Calculated properties

Crystal	Space group	Method	Remark	Magnetic moment [μB per atom]
V3SnC	Pm-3m	r2SCAN	-	0.5
Au2ScRuO6	Cmmm	r2SCAN	-	0.0
RbW4O12	Im-3m	r2SCAN	-	0.0
CuCoIn2Se5	P-1	r²SCAN+rVV10	-	0.0
CoRhZrTe6	P-3m1	r²SCAN+rVV10	-	0.0
V3Sb2	Pna21	r²SCAN+rVV10	-	0.0
Cu3Ga2Sb3	P3	r²SCAN+rVV10	-	0.0
K2Ti5Te8	P2/m	r2SCAN	the magnetic order is undecided	0.4
Ba2GaSe3	P21/m	r2SCAN	-	0.0
Hf3NbH8	Pm-3m	r2SCAN	-	0.0
Zr4RhSi4	C2/m	r2SCAN	-	0.0
BaHf5Sn3	I4/mmm	r2SCAN	the magnetic order is undecided	0.2
Cs5BaMg6Mn6Bi12	Pmm2	r2SCAN	-	0.8
BaWF8	P-1	r2SCAN	-	0.0
WFe6Si	P4/mmm	r2SCAN	-	1.4
Fe4SiCl12F4	F-43m	r²SCAN+U+rVV10	-	0.0